{"formula": "Ti₂Pd₃Au₆", "sg": "C2/m", "xc": "r2SCAN meta-GGA", "bulk modulus B [GPa]": 173}
{"formula": "Na₂S₂O₃", "sg": "P2₁/c", "xc": "r2SCAN meta-GGA", "bulk modulus B [GPa]": 30}
{"formula": "Sr6Sn2NF", "sg": "Fm-3m", "xc": "r²SCAN+rVV10", "bulk modulus B [GPa]": 43}
{"formula": "SrFeGe", "sg": "P4/nmm", "xc": "r2SCAN meta-GGA", "bulk modulus B [GPa]": 49}
{"formula": "Ti5Zn2C3", "sg": "R-3m", "xc": "r2SCAN meta-GGA", "bulk modulus B [GPa]": 145}
{"formula": "AgZn₆Al₅", "sg": "C2/m", "xc": "r2SCAN meta-GGA", "bulk modulus B [GPa]": 90}
{"formula": "CaAg₂F₈", "sg": "P4/mcc", "xc": "r2SCAN meta-GGA", "bulk modulus B [GPa]": 27}
{"formula": "Ca₂LaCu₄Si₄", "sg": "Immm", "xc": "r2SCAN meta-GGA", "bulk modulus B [GPa]": 88}